Simulation summary

When strontium substituting for magnesium (SrMg) in orthorhombic Mg2RuH4 (space group Cmcm) (1 in 16) is calculated with r²SCAN+D3(BJ), the substitutional energy is 0.22 eV.
When Pt substituting for Cu in CuPN2 (space group I-42d) (1 in 8) is calculated with DFT (r2SCAN), the substitutional energy is 2.78 eV.
We ran DFT (r2SCAN) on Sc substituting for Ni in Ni (space group Fm-3m) (1 in 27) and found that its substitutional energy is -0.74 eV.
We ran rVV10 on Ta substituting for Zr (next to 6 Se) in Zr2TiS2Se4 (space group P3m1) (1 in 8) and found that its substitutional energy is 1.67 eV.
When C substituting for As in Al4N2PAs (space group P3m1) (1 in 4) is calculated with DFT (r2SCAN), the substitutional energy is -0.56 eV.
When silicon substituting for gallium (SiGa) (site 2 of 2) in monoclinic CdGa4O7 (space group C2/c) (1 in 8) is calculated with r²SCAN+rVV10, the substitutional energy is -1.30 eV.
We ran MACE-MPA-0 (machine-learned potential) on nitrogen substituting for carbon (NC) (site 4 of 4) in trigonal ordered Ta1.75Nb0.25C (space group P3m1) (1 in 16) and found that its substitutional energy is -0.34 eV.
We ran revTPSS on boron substituting for carbon (BC) (site 1 of 4) in monoclinic ordered Ge2.75Si0.25C (space group Pm) (1 in 8) (remark: doubtful: it includes the strain energy of another functional's geometry) and found that its substitutional energy is -1.11 eV.
We ran hybrid DFT (HSE06) on iron substituting for ruthenium (FeRu) in hexagonal Ru2B3 (space group P6_3/mmc) (1 in 16) and found that its substitutional energy is 2.08 eV.
When silicon substituting for gallium (SiGa) (site 2 of 3) in triclinic ordered Ga0.75Al0.25As0.5Sb0.5 (space group P1) (1 in 12) is calculated with hybrid DFT (HSE06) (remark: doubtful: it includes the strain energy of another functional's geometry), the substitutional energy is 1.28 eV.
When chlorine substituting for oxygen (ClO) (3-fold site) in rhombohedral Mn5O8 (space group R-3m) (1 in 16) is calculated with DFT (PBEsol), the substitutional energy is 1.98 eV.
When Hg substituting for Zn (next to 6 Cu and 6 Zn) in Cu4Zn5 (space group I4/mmm) (1 in 15) is calculated with DFT (r2SCAN), the substitutional energy is 0.86 eV.
When iodine substituting for tellurium (ITe) in hexagonal ordered Hg0.5Zn0.5S0.5Te0.5 (space group P6_3mc) (1 in 8) is calculated with DFT (PBEsol), the substitutional energy is 0.12 eV.
When Bi substituting for Te in Fr2ZnTe2 (space group C2/c) (1 in 12) is calculated with N12, the substitutional energy is 2.26 eV.
When phosphorus substituting for oxygen (PO) (4-fold site) in orthorhombic Ca2SnO4 (space group Pbam) (1 in 16) is calculated with DFT (r2SCAN), the substitutional energy is 6.27 eV.
We ran OFR2 on zirconium substituting for titanium (ZrTi) in Ti2GaN MAX phase (1 in 16) (remark: doubtful: it includes the strain energy of another functional's geometry) and found that its substitutional energy is 0.44 eV.
When zinc substituting for silver (ZnAg) in tetragonal ordered Ag2S0.5Se0.5 (space group P4mm) (1 in 16) is calculated with hybrid DFT (HSE06), the substitutional energy is 0.80 eV.
When cadmium substituting for germanium (CdGe) in kesterite Cu2ZnGeS4 (space group I-4) (1 in 4) is calculated with MACE-MPA-0 (machine-learned potential), the substitutional energy is 0.43 eV.
We ran DFT (r2SCAN) on gold substituting for iridium (AuIr) in monoclinic Mg2Ir2Si (space group C2/m) (1 in 12) and found that its substitutional energy is 1.45 eV.
When silver substituting for copper (AgCu) (site 2 of 3) in tetragonal MnPd4Cu3 (space group P4/mmm) (1 in 12) is calculated with DFT (PBEsol) (remark: not the ground state), the substitutional energy is 0.40 eV.
We ran DFT (r2SCAN) on iron substituting for manganese (FeMn) in G-phase MnAl12 (1 in 4) and found that its substitutional energy is 0.18 eV.
We ran hybrid DFT (HSE06) on ruthenium substituting for tungsten (RuW) in orthorhombic WO3 (space group Pbcn) (1 in 8) (remark: doubtful: the cell isn't fully relaxed) and found that its substitutional energy is 6.91 eV.
When Hf substituting for Lu in LuH3 (space group P-3c1) (1 in 6) is calculated with DFT (r2SCAN), the substitutional energy is 1.20 eV.
We ran r²SCAN+rVV10 on Pt substituting for Pd in SrCa2Pd2 (space group P4/mbm) (1 in 12) and found that its substitutional energy is -0.68 eV.
We ran BEEF-vdW on chlorine substituting for oxygen (ClO) (site 1 of 2) in rhombohedral Mn2FeMoO6 (space group R3) (1 in 24) (remark: doubtful: it includes the strain energy of another functional's geometry) and found that its substitutional energy is 2.46 eV.
We ran N12 on platinum substituting for aluminum (PtAl) in tetragonal MgAl2O4 (space group I4_1/amd) (1 in 8) and found that its substitutional energy is 8.12 eV.
We ran SevenNet-l3i5 (machine-learned potential) on hafnium substituting for scandium (HfSc) in orthorhombic ScNiZn4 (space group Pmma) (1 in 4) (remark: doubtful: it relaxed to a cell whose proportions differ from the given one's by over 8%) and found that its substitutional energy is 0.44 eV.
We ran PET-OMat-S (machine-learned potential) on Sr substituting for Lu in Lu3TlC (space group Pm-3m) (1 in 24) and found that its substitutional energy is 1.75 eV.
We ran r²SCAN+D3(BJ) on N substituting for C in ScZrSnC (space group P-6m2) (1 in 8) and found that its substitutional energy is -2.20 eV.
We ran DFT (PBEsol) on arsenic substituting for nitrogen (AsN) (next to 1 Ge and 3 Si) in rhombohedral ordered Sn0.5GeSi1.5N4 (space group R-3m) (1 in 16) and found that its substitutional energy is 4.17 eV.
When arsenic substituting for silicon (AsSi) (site 5 of 8) in monoclinic GeSi4C2 (space group Cm) (1 in 24) is calculated with DFT (LDA) (remark: doubtful: it includes the strain energy of another functional's geometry), the substitutional energy is 0.23 eV.
We ran PET-OMat-S (machine-learned potential) on Na substituting for Fe in FeSn2 (space group I4/mcm) (1 in 8) (remark: not the ground state) and found that its substitutional energy is 1.16 eV.